{"compound": "MgHfCuZn", "space_group": "#216", "method": "PET-OMat-S (machine-learned potential)", "mean atomic volume [Å³/atom]": 16.6}
{"compound": "NbW8", "space_group": "#139", "method": "MACE-MPA-0 (machine-learned potential)", "mean atomic volume [Å³/atom]": 16.2}
{"compound": "In3GaBP2As3", "space_group": "#5", "method": "MACE-MPA-0 (machine-learned potential)", "mean atomic volume [Å³/atom]": 23.8}
{"compound": "Mg2RuH6", "space_group": "#225", "method": "PET-MAD-S 1.6 (machine-learned potential)", "mean atomic volume [Å³/atom]": 8.0}
{"compound": "SnGeSi5C", "space_group": "#82", "method": "LAK", "mean atomic volume [Å³/atom]": 19.2}
{"compound": "K2TeI4", "space_group": "#139", "method": "TM", "mean atomic volume [Å³/atom]": 42.2}
{"compound": "MgMn2F6", "space_group": "#148", "method": "PBEsol", "mean atomic volume [Å³/atom]": 15.2}
{"compound": "SiSTe", "space_group": "#14", "method": "PET-OMAD-S+D3(BJ) (machine-learned potential)", "mean atomic volume [Å³/atom]": 25.8}
{"compound": "ScSH", "space_group": "#187", "method": "PET-OMAD-S (machine-learned potential)", "mean atomic volume [Å³/atom]": 12.0}
{"compound": "BaBePH", "space_group": "#156", "method": "revTPSS", "mean atomic volume [Å³/atom]": 17.2}
{"compound": "Tl2ReCl2Br4", "space_group": "#12", "method": "r2SCAN+rVV10", "remark": "not the ground state", "mean atomic volume [Å³/atom]": 28.5}
{"compound": "Sc2Hf3ZrZn6", "space_group": "I4mm", "method": "PBEsol", "mean atomic volume [Å³/atom]": 17.6}
{"compound": "RhPt8Pd2", "space_group": "C2/m", "method": "r2SCAN+D3(BJ)-ATM", "mean atomic volume [Å³/atom]": 15.0}
{"compound": "LaYGa2", "space_group": "#139", "method": "PET-OMAD-S (machine-learned potential)", "mean atomic volume [Å³/atom]": 23.7}
{"compound": "chalcopyrite BeSiAs2", "space_group": "I-42d", "method": "r2SCAN+D4", "mean atomic volume [Å³/atom]": 18.8}
{"compound": "CsKMgCdSb2", "space_group": "#25", "method": "BEEF-vdW", "mean atomic volume [Å³/atom]": 36.6}